Simulation summary

| Formula | Space group | Case | Theory | Volumetric strain [%] |
|---|---|---|---|---|
| La2FeAlO6 | P4/mmm | at 10 GPa | PBE | -4.645 |
| calcium dichloride | #136 | under 3 GPa | r2SCAN | -6.832 |